Calculated properties

The Sr_Hf-Ti_Hf associate in baddeleyite-type hafnium(IV) oxide (charge -1, spin 1/2, about C1 symmetry, nucleus: O with 3 Hf at 2.05 to 2.12 Å, 2.68 Å from the atom with the most spin) was studied in HSE06 (remark: this charge is never the stable one), where its ¹⁷O A-tensor eigenvalue of smallest magnitude equals -1.37 MHz, its oxygen-17 hyperfine interaction tensor eigenvalue with the middle absolute value equals -1.51 MHz, its principal component of A(¹⁷O) with the largest absolute value equals -14.0 MHz and its A_iso^core(¹⁷O) equals 3.28 MHz.
Within HSE06, the N_O-Y_Ge associate in α-quartz germanium(IV) oxide (charge 0, spin 1, about C1 symmetry, nucleus: O with 2 Ge at 1.75 Å, 3.17 Å from the atom with the most spin) is found to have a ¹⁷O A-tensor eigenvalue of smallest magnitude of -2.22 MHz, an oxygen-17 hyperfine interaction tensor eigenvalue with the middle absolute value of -2.27 MHz, a principal component of A(¹⁷O) with the largest absolute value of -4.93 MHz and an A_iso^core(¹⁷O) of 0.46 MHz.
Within HSE06, the In_Ga-Zn_Ga associate in monoclinic gallium sesquioxide (charge 0, spin 1/2, on the Ga site with 4 O at a mean 1.84 Å and the Ga site with 6 O at a mean 2.00 Å, about Cs symmetry, nucleus: O with 3 Ga at 1.84 to 1.92 Å, 2.78 Å from the atom with the most spin, mean of 2 alike) is found to have a ¹⁷O A-tensor eigenvalue of smallest magnitude of 1.36 MHz, an oxygen-17 hyperfine interaction tensor eigenvalue with the middle absolute value of 1.42 MHz, a principal component of A(¹⁷O) with the largest absolute value of -10.4 MHz and an A_iso^core(¹⁷O) of 2.97 MHz.
The point defect Mn_Ti in anatase titanium(IV) oxide [I41/amd] (charge 0, spin 3/2, about D2d symmetry, nucleus: O with 1 Mn at 1.90 Å and 2 Ti at 1.93 to 1.99 Å, 1.9 Å from the atom with the most spin, mean of 4 alike) was studied in HSE06, where its ¹⁷O A-tensor eigenvalue of smallest magnitude equals -1.51 MHz, its oxygen-17 hyperfine interaction tensor eigenvalue with the middle absolute value equals -2.35 MHz, its principal component of A(¹⁷O) with the largest absolute value equals 6.33 MHz and its A_iso^core(¹⁷O) equals -0.05 MHz.
Within HSE06, F on O's site next to Ge on La's site in hexagonal La2O3 [P-3m1] (charge -1, spin 1/2, on the O site with 4 La at a mean 2.39 Å, about C1 symmetry, nucleus: O with 5 La at 2.39 to 2.85 Å, 3.44 Å from the atom with the most spin) (remark: this charge is never the stable one) is found to have a ¹⁷O A-tensor eigenvalue of smallest magnitude of -6.91 MHz, an oxygen-17 hyperfine interaction tensor eigenvalue with the middle absolute value of -7.00 MHz, a principal component of A(¹⁷O) with the largest absolute value of -13.6 MHz and an A_iso^core(¹⁷O) of 1.77 MHz.
Within HSE06, the C_O-Si_Hf associate in hafnium zirconate (HfZrO4) [Pc] (polar orthorhombic phase, Hf and Zr in alternate (001) planes, charge -1, spin 1/2, on the O site with 2 Hf and 2 Zr at a mean 2.19 Å, about C1 symmetry, nucleus: O with 2 Zr at 2.12 to 2.26 Å and 2 Hf at 2.15 to 2.29 Å, 2.79 Å from the atom with the most spin) (remark: this charge is never the stable one) is found to have a ¹⁷O A-tensor eigenvalue of smallest magnitude of -5.31 MHz, an oxygen-17 hyperfine interaction tensor eigenvalue with the middle absolute value of -5.49 MHz, a principal component of A(¹⁷O) with the largest absolute value of -17.1 MHz and an A_iso^core(¹⁷O) of 2.73 MHz.
Within HSE06, Cl on O's site next to Nb on Zr's site in monoclinic ZrO2 [P21/c] (charge -1, spin 1/2, on the O site with 3 Zr at a mean 2.09 Å, about C1 symmetry, nucleus: O with 3 Zr at 2.09 to 2.26 Å and 1 Nb at 2.18 Å, 2.18 Å from the atom with the most spin) is found to have a ¹⁷O A-tensor eigenvalue of smallest magnitude of 0.35 MHz, an oxygen-17 hyperfine interaction tensor eigenvalue with the middle absolute value of 4.39 MHz, a principal component of A(¹⁷O) with the largest absolute value of -8.78 MHz and an A_iso^core(¹⁷O) of 2.13 MHz.
The N_O-N_O associate in C-type yttrium sesquioxide (charge +1, spin 1/2, about C2 symmetry, nucleus: O with 4 Y at 2.25 to 2.32 Å, 3.56 Å from the atom with the most spin, mean of 2 alike) was studied in HSE06, where its ¹⁷O A-tensor eigenvalue of smallest magnitude equals -0.30 MHz, its oxygen-17 hyperfine interaction tensor eigenvalue with the middle absolute value equals 0.50 MHz, its principal component of A(¹⁷O) with the largest absolute value equals -0.92 MHz and its A_iso^core(¹⁷O) equals 0.17 MHz.
Within HSE06, the Al_Si-O_N associate in disilicon dinitride oxide (Si2N2O) [Cmc21] (charge +1, spin 1/2, about C1 symmetry, nucleus: O with 2 Si at 1.60 to 1.64 Å, 2.65 Å from the atom with the most spin) is found to have a ¹⁷O A-tensor eigenvalue of smallest magnitude of -5.83 MHz, an oxygen-17 hyperfine interaction tensor eigenvalue with the middle absolute value of -5.85 MHz, a principal component of A(¹⁷O) with the largest absolute value of -21.1 MHz and an A_iso^core(¹⁷O) of 3.88 MHz.
Interstitial H next to interstitial H in θ-Al2O3 [C2/m] (charge +1, spin 1/2, about C1 symmetry, nucleus: O with 3 Al at 1.74 to 1.83 Å, 2.46 Å from the atom with the most spin) was studied in HSE06 (remark: this charge is never the stable one), where its ¹⁷O A-tensor eigenvalue of smallest magnitude equals -24.1 MHz, its oxygen-17 hyperfine interaction tensor eigenvalue with the middle absolute value equals -24.2 MHz, its principal component of A(¹⁷O) with the largest absolute value equals -45.4 MHz and its A_iso^core(¹⁷O) equals 5.08 MHz.
Within HSE06, the point defect Cd_Sn in tetragonal rutile tin(IV) oxide (charge +1, spin 3/2, about C1 symmetry, nucleus: O with 2 Sn at 2.02 to 2.06 Å and 1 Cd at 2.14 Å, 2.76 Å from the atom with the most spin) is found to have a ¹⁷O A-tensor eigenvalue of smallest magnitude of -0.33 MHz, an oxygen-17 hyperfine interaction tensor eigenvalue with the middle absolute value of -1.06 MHz, a principal component of A(¹⁷O) with the largest absolute value of -34.3 MHz and an A_iso^core(¹⁷O) of 9.64 MHz.
The point defect Re_Si in low quartz (silicon(IV) oxide) (charge 0, spin 1/2, about C2 symmetry, nucleus: O with 2 Si at 1.61 Å, 4.25 Å from the atom with the most spin, mean of 2 alike) was studied in HSE06, where its ¹⁷O A-tensor eigenvalue of smallest magnitude equals -0.38 MHz, its oxygen-17 hyperfine interaction tensor eigenvalue with the middle absolute value equals -0.38 MHz, its principal component of A(¹⁷O) with the largest absolute value equals -1.05 MHz and its A_iso^core(¹⁷O) equals 0.06 MHz.
Within HSE06, Cr on Ti's site in tetragonal SrTiO3 [I4/mcm] (charge 0, spin 1, about C1 symmetry, nucleus: O with 1 Cr at 1.81 Å, 1 Ti at 2.12 Å and 2 Sr at 2.63 to 2.67 Å, 1.81 Å from the atom with the most spin) (remark: some of the distortion may be the host's own) is found to have a ¹⁷O A-tensor eigenvalue of smallest magnitude of 6.66 MHz, an oxygen-17 hyperfine interaction tensor eigenvalue with the middle absolute value of -11.0 MHz, a principal component of A(¹⁷O) with the largest absolute value of 12.2 MHz and an A_iso^core(¹⁷O) of -1.25 MHz.
Within HSE06, the Sn_In-Zn_In associate in bixbyite diindium trioxide [Ia-3] (charge +1, spin 1/2, on the In site with 6 O at a mean 2.19 Å and the In site with 6 O at a mean 2.19 Å, about C1 symmetry, nucleus: O with 4 In at 2.15 to 2.29 Å, 2.66 Å from the atom with the most spin) (remark: a lower, rearranged state exists) is found to have a ¹⁷O A-tensor eigenvalue of smallest magnitude of 2.78 MHz, an oxygen-17 hyperfine interaction tensor eigenvalue with the middle absolute value of 3.16 MHz, a principal component of A(¹⁷O) with the largest absolute value of -43.2 MHz and an A_iso^core(¹⁷O) of 13.2 MHz.
Ti on Hf's site next to a vacancy of O in HfSiO4 [I41/amd] (charge -1, spin 1/2, about Cs symmetry, nucleus: O with 1 Si at 1.61 Å, 1 Ti at 2.13 Å and 1 Hf at 2.20 Å, 2.13 Å from the atom with the most spin, mean of 2 alike) was studied in HSE06, where its ¹⁷O A-tensor eigenvalue of smallest magnitude equals 1.28 MHz, its oxygen-17 hyperfine interaction tensor eigenvalue with the middle absolute value equals 6.58 MHz, its principal component of A(¹⁷O) with the largest absolute value equals 7.43 MHz and its A_iso^core(¹⁷O) equals 0.81 MHz.
Within HSE06, Al on Zn's site next to Cu on Zn's site in wurtzite ZnO [P63mc] (charge +1, spin 1/2, about Cs symmetry, nucleus: O with 4 Zn at 1.97 to 1.98 Å, 4.98 Å from the atom with the most spin) is found to have a ¹⁷O A-tensor eigenvalue of smallest magnitude of -0.59 MHz, an oxygen-17 hyperfine interaction tensor eigenvalue with the middle absolute value of -0.60 MHz, a principal component of A(¹⁷O) with the largest absolute value of -2.29 MHz and an A_iso^core(¹⁷O) of 0.40 MHz.
Within HSE06, the Ca_Al-O_N associate in wurtzite aluminium nitride (charge +1, spin 1/2, about C1 symmetry, nucleus: O with 3 Al at 1.87 to 1.89 Å and 1 Ca at 2.20 Å, part of the defect, 3.75 Å from the atom with the most spin) is found to have a ¹⁷O A-tensor eigenvalue of smallest magnitude of -0.11 MHz, an oxygen-17 hyperfine interaction tensor eigenvalue with the middle absolute value of 0.29 MHz, a principal component of A(¹⁷O) with the largest absolute value of 0.55 MHz and an A_iso^core(¹⁷O) of 0.08 MHz.
The La_Zr-Y_Zr associate in zircon-type ZrSiO4 (charge 0, spin 1, about C1 symmetry, nucleus: O with 1 Si at 1.62 Å, 1 Zr at 2.17 Å and 1 Y at 2.62 Å, 6.99 Å from the atom with the most spin) was studied in HSE06 (remark: the defect's images may have set the spin's place), where its ¹⁷O A-tensor eigenvalue of smallest magnitude equals 22.9 MHz, its oxygen-17 hyperfine interaction tensor eigenvalue with the middle absolute value equals 23.5 MHz, its principal component of A(¹⁷O) with the largest absolute value equals -95.2 MHz and its A_iso^core(¹⁷O) equals 33.4 MHz.